First-principles data

With DFT-HSE06, we obtain for In₂Si₂O₅ (space group Pbcn) a net magnetic moment μ of 0.00 μB/atom. Calculations on Zr10Ni10Cu3Sn4Bi9 (space group R3) with DFT-r2SCAN yield a net magnetic moment μ of 0.00 μB/atom. Calculations on PbSn₇O₁₆ (space group Fmmm) with r²SCAN+rVV10 yield a net magnetic moment μ of 0.00 μB/atom. With r²SCAN+U, we obtain for LaMoO₃ (space group Pnma) a net magnetic moment μ of 0.00 μB/atom. Calculations on Gd2NpO6 (space group Immm) with r²SCAN+U (remark: the magnetic order is undecided) yield a net magnetic moment μ of 1.67 μB/atom. Calculations on CuInP4 (space group F222) with DFT-r2SCAN yield a net magnetic moment μ of 0.00 μB/atom. With DFT-r2SCAN, we obtain for HfMoC2 (space group R-3m) a net magnetic moment μ of 0.00 μB/atom. Calculations on LaYGa₂O₆ (space group R3) with DFT-r2SCAN yield a net magnetic moment μ of 0.00 μB/atom. Calculations on Y2Fe3Co (space group R-3m) with DFT-r2SCAN yield a net magnetic moment μ of 1.14 μB/atom. Calculations on K₆MgBr₈ (space group Fm-3m) with DFT-r2SCAN yield a net magnetic moment μ of 0.00 μB/atom. Calculations on Mg2Ti3O8 (space group P4332) with PBE0 yield a net magnetic moment μ of 0.00 μB/atom. With r²SCAN+U, we obtain for MgV₂O₆ (space group C2/c) a net magnetic moment μ of 0.00 μB/atom. With DFT-r2SCAN, we obtain for Sc₃B₄S (space group P-6m2) a net magnetic moment μ of 0.00 μB/atom. With r²SCAN+U, we obtain for Ba₃Cu₂₆O₁₆ (space group C222) a net magnetic moment μ of 0.00 μB/atom. With DFT-r2SCAN, we obtain for ordered Ge₀.₂Si₀.₈C (space group I-4) a net magnetic moment μ of 0.00 μB/atom. Calculations on PbSb₂Te (space group R3m) with r²SCAN+rVV10 yield a net magnetic moment μ of 0.00 μB/atom. Calculations on HfMoSi (space group P4/nmm) with DFT-r2SCAN yield a net magnetic moment μ of 0.00 μB/atom. Calculations on CaB₂O₄ (space group Pbcn) with PBE0 yield a net magnetic moment μ of 0.00 μB/atom. With DFT-HSE06, we obtain for MgPa₂O₆ (space group P-3m1) a net magnetic moment μ of 0.00 μB/atom. With r²SCAN+rVV10, we obtain for ordered Hg₀.₂Zn₀.₈Te (space group P2₁) a net magnetic moment μ of 0.00 μB/atom. Calculations on Tl₄PbBi₃ (space group Pmm2) with DFT-r2SCAN yield a net magnetic moment μ of 0.00 μB/atom. With r²SCANh, we obtain for La₂GeP₂O₂ (space group P-4m2) a net magnetic moment μ of 0.00 μB/atom. With DFT-r2SCAN, we obtain for V₂MoC₃ (space group P6₃/mmc) a net magnetic moment μ of 0.00 μB/atom. With DFT-r2SCAN, we obtain for Mg₄BeB₇ (space group P-6m2) a net magnetic moment μ of 0.00 μB/atom. With r²SCAN+rVV10, we obtain for Ni₂Zr₃S₆ (space group R3) a net magnetic moment μ of 0.00 μB/atom. With DFT-r2SCAN, we obtain for SrCuP₃ (space group P2₁2₁2₁) a net magnetic moment μ of 0.00 μB/atom. With DFT-r2SCAN, we obtain for K12WO6 (space group Im-3m) a net magnetic moment μ of 0.08 μB/atom. Calculations on Cs₂BaCdBi₂ (space group Pmc2₁) with r²SCAN+rVV10 yield a net magnetic moment μ of 0.00 μB/atom. With DFT-PBEsol, we obtain for KAu₂ (space group Fd-3m) a net magnetic moment μ of 0.00 μB/atom. Calculations on ScZr3Be2B6 (space group P6/mmm) with DFT-r2SCAN yield a net magnetic moment μ of 0.00 μB/atom. With vdW-DF3-opt2, we obtain for ordered K₂PdTe₀.₅SeS₀.₅ (space group Pmm2) a net magnetic moment μ of 0.00 μB/atom. With DFT-r2SCAN, we obtain for Nd3Ga5O12 (space group Ia-3d) (remark: 4f moments left out) a net magnetic moment μ of 0.00 μB/atom.